DFT results

* Pd7ZnSb2As2 (C2/m), In substituting for Zn, 1 in 4: DFT-HSE06 DOS within ~0.4 eV of E_F 0.325 states/eV per atom
* YPdNiIn, film, in (110) orientation,, with a thickness of about 9 Å: DFT-PBEsol length of lattice vector a 4.642 Å, cell parameter along the b axis 6.565 Å, avg. NN distance r_NN 2.674 Å, thickness t measured between outermost atomic centres 7.441 Å
* Rb₃Na₂AuSb₂ (R3̄m): DFT-HSE06 theoretical band gap 1.30 eV
* SrRhNiGa₂ (I4̄m2): DFT-PBEsol (remark: without LO-TO splitting) highest Γ-point phonon frequency 264 1/cm